We ran PBEsol on substitutional Co on the Fe site (Co_Fe) in Hf2Fe2Zn (P4/mbm) (1 out of 12) and found that its ΔE_sub is -0.3 eV. We ran r²SCAN on a (110)-oriented surface of MgScAu2 (Fm-3m) (thickness t = 14.0 Å) and found that its ⟨dNN⟩ is 2.829 angstrom, its distance between the top and bottom atomic planes of the slab is 11.77 angstrom and its closest atom–atom distance is 2.786 angstrom. When substitutional Br on the S site (Br_S) (site 2 of 3) in PtTa2S6 (C2/m) (1 out of 18) is calculated with MACE-MPA-0 (machine-learned potential) (remark: doubtful: it includes the strain energy of another functional's geometry), the ΔE_sub is 0.3 eV. When a film, in (110) orientation, of La2AlSi (thickness ≈ 10 Å, indices referred to the ordered cell, Y substituted for the outermost La) is calculated with AM05, the vacuum work function is 2.5 eV.